Computed values

crystal & method & nearest-neighbour Ag–Ag spacing (minimum) [angstrom] \\
\hline
Σ35 (513)[11-2] symmetric tilt grain boundary in fcc Ag & DFT-r2SCAN & 2.70 \\